We ran G0W0@r2SCAN on TaNbN2 [P-6] (start: r²SCAN) and found that its excited-electron lifetime at 2 eV from one-shot GW is 15.3 fs, its inelastic mean free path (IMFP) of 2 eV electrons from G₀W₀ is 4.6 nm, its hot-hole lifetime at 2 eV (G0W0) is 18.3 fs, its G0W0 hole inelastic mean free path at 2 eV is 5.7 nm and its inelastic mean free path (IMFP) of 5 eV electrons from G₀W₀ is 0.7 nm.
We ran G0W0@r2SCAN on Lu3S4 [Cmmm] (start: r²SCAN) and found that its excited-electron lifetime at 2 eV from one-shot GW is 4.3 fs, its inelastic mean free path (IMFP) of 2 eV electrons from G₀W₀ is 2.3 nm and its inelastic mean free path (IMFP) of 5 eV electrons from G₀W₀ is 0.7 nm.
When SnSb4As3 [R3m] (start: r²SCAN) is calculated with G0W0@r2SCAN, the excited-electron lifetime at 2 eV from one-shot GW is 15.7 fs, the inelastic mean free path (IMFP) of 2 eV electrons from G₀W₀ is 9.7 nm, the hot-hole lifetime at 2 eV (G0W0) is 8.1 fs, the G0W0 hole inelastic mean free path at 2 eV is 4.9 nm and the inelastic mean free path (IMFP) of 5 eV electrons from G₀W₀ is 1.9 nm.
We ran G0W0@r2SCAN on TaWC2 [P63/mmc] and found that its excited-electron lifetime at 2 eV from one-shot GW is 6.3 fs, its inelastic mean free path (IMFP) of 2 eV electrons from G₀W₀ is 2.6 nm, its inelastic mean free path (IMFP) of 5 eV electrons from G₀W₀ is 0.8 nm, its hot-hole lifetime at 2 eV (G0W0) is 17.4 fs and its G0W0 hole inelastic mean free path at 2 eV is 6.3 nm.
We ran G0W0@r2SCAN on PbBi3 [R-3m] (start: r²SCAN) and found that its excited-electron lifetime at 2 eV from one-shot GW is 8.2 fs, its inelastic mean free path (IMFP) of 2 eV electrons from G₀W₀ is 10.2 nm, its hot-hole lifetime at 2 eV (G0W0) is 10.0 fs, its G0W0 hole inelastic mean free path at 2 eV is 8.1 nm and its inelastic mean free path (IMFP) of 5 eV electrons from G₀W₀ is 1.7 nm.
We ran G0W0@r2SCAN on Pt2Au4Ga [I4/mmm] and found that its excited-electron lifetime at 2 eV from one-shot GW is 18.0 fs, its inelastic mean free path (IMFP) of 2 eV electrons from G₀W₀ is 21.1 nm, its inelastic mean free path (IMFP) of 5 eV electrons from G₀W₀ is 3.7 nm, its hot-hole lifetime at 2 eV (G0W0) is 13.5 fs and its G0W0 hole inelastic mean free path at 2 eV is 3.5 nm.
We ran G0W0@r2SCAN on Cu3Sn [P63/mmc] and found that its excited-electron lifetime at 2 eV from one-shot GW is 16.2 fs, its inelastic mean free path (IMFP) of 2 eV electrons from G₀W₀ is 14.4 nm, its inelastic mean free path (IMFP) of 5 eV electrons from G₀W₀ is 4.1 nm, its hot-hole lifetime at 2 eV (G0W0) is 20.7 fs and its G0W0 hole inelastic mean free path at 2 eV is 6.1 nm.
We ran G0W0@r2SCAN on Ga2GeAs [P-4m2] and found that its excited-electron lifetime at 2 eV from one-shot GW is 23.1 fs, its inelastic mean free path (IMFP) of 2 eV electrons from G₀W₀ is 14.1 nm, its inelastic mean free path (IMFP) of 5 eV electrons from G₀W₀ is 2.2 nm, its hot-hole lifetime at 2 eV (G0W0) is 4.1 fs and its G0W0 hole inelastic mean free path at 2 eV is 2.4 nm.
When Bi2As [Imma] (start: r²SCAN) is calculated with G0W0@r2SCAN, the excited-electron lifetime at 2 eV from one-shot GW is 9.5 fs, the inelastic mean free path (IMFP) of 2 eV electrons from G₀W₀ is 8.9 nm, the hot-hole lifetime at 2 eV (G0W0) is 10.6 fs, the G0W0 hole inelastic mean free path at 2 eV is 7.0 nm and the inelastic mean free path (IMFP) of 5 eV electrons from G₀W₀ is 1.7 nm.
We ran G0W0@r2SCAN on GaAl2C [P3m1] and found that its excited-electron lifetime at 2 eV from one-shot GW is 12.7 fs, its inelastic mean free path (IMFP) of 2 eV electrons from G₀W₀ is 14.6 nm, its inelastic mean free path (IMFP) of 5 eV electrons from G₀W₀ is 3.1 nm, its hot-hole lifetime at 2 eV (G0W0) is 7.5 fs and its G0W0 hole inelastic mean free path at 2 eV is 5.4 nm.
We ran G0W0@r2SCAN on NbTe3 [Cmcm] and found that its excited-electron lifetime at 2 eV from one-shot GW is 7.4 fs, its inelastic mean free path (IMFP) of 2 eV electrons from G₀W₀ is 2.0 nm, its inelastic mean free path (IMFP) of 5 eV electrons from G₀W₀ is 1.4 nm, its hot-hole lifetime at 2 eV (G0W0) is 5.6 fs and its G0W0 hole inelastic mean free path at 2 eV is 1.7 nm.
When Bi3Te4 [R-3m] (start: r²SCAN) is calculated with G0W0@r2SCAN, the excited-electron lifetime at 2 eV from one-shot GW is 4.8 fs, the inelastic mean free path (IMFP) of 2 eV electrons from G₀W₀ is 3.4 nm, the hot-hole lifetime at 2 eV (G0W0) is 14.1 fs, the G0W0 hole inelastic mean free path at 2 eV is 9.6 nm and the inelastic mean free path (IMFP) of 5 eV electrons from G₀W₀ is 2.4 nm.
We ran G0W0@r2SCAN on MgSn2As2 [R-3m] (start: r²SCAN) and found that its excited-electron lifetime at 2 eV from one-shot GW is 8.4 fs, its inelastic mean free path (IMFP) of 2 eV electrons from G₀W₀ is 5.7 nm, its hot-hole lifetime at 2 eV (G0W0) is 13.7 fs, its G0W0 hole inelastic mean free path at 2 eV is 9.2 nm and its inelastic mean free path (IMFP) of 5 eV electrons from G₀W₀ is 1.9 nm.
When Hf3Ge [P42/n] is calculated with G0W0@r2SCAN, the excited-electron lifetime at 2 eV from one-shot GW is 4.7 fs, the inelastic mean free path (IMFP) of 2 eV electrons from G₀W₀ is 0.8 nm, the inelastic mean free path (IMFP) of 5 eV electrons from G₀W₀ is 0.2 nm, the hot-hole lifetime at 2 eV (G0W0) is 2.8 fs and the G0W0 hole inelastic mean free path at 2 eV is 0.4 nm.
When HfI [P4/nmm] (start: r²SCAN) is calculated with G0W0@r2SCAN, the excited-electron lifetime at 2 eV from one-shot GW is 2.8 fs, the inelastic mean free path (IMFP) of 2 eV electrons from G₀W₀ is 1.0 nm, the hot-hole lifetime at 2 eV (G0W0) is 3.5 fs, the G0W0 hole inelastic mean free path at 2 eV is 1.0 nm and the inelastic mean free path (IMFP) of 5 eV electrons from G₀W₀ is 0.4 nm.
We ran G0W0@r2SCAN on CrB-type YGe [Cmcm] and found that its excited-electron lifetime at 2 eV from one-shot GW is 6.8 fs, its inelastic mean free path (IMFP) of 2 eV electrons from G₀W₀ is 3.9 nm, its inelastic mean free path (IMFP) of 5 eV electrons from G₀W₀ is 0.8 nm, its hot-hole lifetime at 2 eV (G0W0) is 8.0 fs and its G0W0 hole inelastic mean free path at 2 eV is 2.3 nm.
When Po3Se4 [R-3m] (start: r²SCAN) is calculated with G0W0@r2SCAN, the excited-electron lifetime at 2 eV from one-shot GW is 4.1 fs, the inelastic mean free path (IMFP) of 2 eV electrons from G₀W₀ is 2.9 nm, the hot-hole lifetime at 2 eV (G0W0) is 7.4 fs, the G0W0 hole inelastic mean free path at 2 eV is 5.8 nm and the inelastic mean free path (IMFP) of 5 eV electrons from G₀W₀ is 4.6 nm.
When PtAl4 [C2/m] (start: r²SCAN) is calculated with G0W0@r2SCAN, the excited-electron lifetime at 2 eV from one-shot GW is 15.2 fs, the inelastic mean free path (IMFP) of 2 eV electrons from G₀W₀ is 9.7 nm, the hot-hole lifetime at 2 eV (G0W0) is 18.0 fs, the G0W0 hole inelastic mean free path at 2 eV is 12.5 nm and the inelastic mean free path (IMFP) of 5 eV electrons from G₀W₀ is 2.2 nm.
We ran G0W0@r2SCAN on Y4Zn3Ga [R-3m] and found that its excited-electron lifetime at 2 eV from one-shot GW is 4.2 fs, its inelastic mean free path (IMFP) of 2 eV electrons from G₀W₀ is 1.7 nm, its inelastic mean free path (IMFP) of 5 eV electrons from G₀W₀ is 0.6 nm, its hot-hole lifetime at 2 eV (G0W0) is 3.0 fs and its G0W0 hole inelastic mean free path at 2 eV is 1.4 nm.
When Sc2AuZn [P4/mmm] is calculated with G0W0@r2SCAN, the excited-electron lifetime at 2 eV from one-shot GW is 3.5 fs, the inelastic mean free path (IMFP) of 2 eV electrons from G₀W₀ is 1.2 nm, the inelastic mean free path (IMFP) of 5 eV electrons from G₀W₀ is 0.4 nm, the hot-hole lifetime at 2 eV (G0W0) is 2.8 fs and the G0W0 hole inelastic mean free path at 2 eV is 2.1 nm.
When CoN [F-43m] is calculated with G0W0@r2SCAN, the excited-electron lifetime at 2 eV from one-shot GW is 3.7 fs, the inelastic mean free path (IMFP) of 2 eV electrons from G₀W₀ is 1.4 nm, the inelastic mean free path (IMFP) of 5 eV electrons from G₀W₀ is 2.9 nm, the hot-hole lifetime at 2 eV (G0W0) is 4.6 fs and the G0W0 hole inelastic mean free path at 2 eV is 0.6 nm.
We ran G0W0@r2SCAN on Au2Zn3 [P-3m1] and found that its excited-electron lifetime at 2 eV from one-shot GW is 14.6 fs, its inelastic mean free path (IMFP) of 2 eV electrons from G₀W₀ is 16.8 nm, its inelastic mean free path (IMFP) of 5 eV electrons from G₀W₀ is 3.9 nm, its hot-hole lifetime at 2 eV (G0W0) is 9.8 fs and its G0W0 hole inelastic mean free path at 2 eV is 9.3 nm.
When Mo2Pt [Cmcm] (start: r²SCAN) is calculated with G0W0@r2SCAN, the excited-electron lifetime at 2 eV from one-shot GW is 7.7 fs, the inelastic mean free path (IMFP) of 2 eV electrons from G₀W₀ is 2.5 nm, the hot-hole lifetime at 2 eV (G0W0) is 4.5 fs, the G0W0 hole inelastic mean free path at 2 eV is 1.3 nm and the inelastic mean free path (IMFP) of 5 eV electrons from G₀W₀ is 1.1 nm.
We ran G0W0@r2SCAN on CaAu2Ga8 [I4/mmm] (start: r²SCAN) and found that its excited-electron lifetime at 2 eV from one-shot GW is 14.7 fs, its inelastic mean free path (IMFP) of 2 eV electrons from G₀W₀ is 8.5 nm, its hot-hole lifetime at 2 eV (G0W0) is 10.8 fs, its G0W0 hole inelastic mean free path at 2 eV is 8.2 nm and its inelastic mean free path (IMFP) of 5 eV electrons from G₀W₀ is 1.5 nm.